Calculated properties

BaTa6O16 [Amm2]
functional: DD-PBE0
theoretical widest gap near the Fermi level: 3.962 eV
theoretical gap between filled and empty levels: 3.962 eV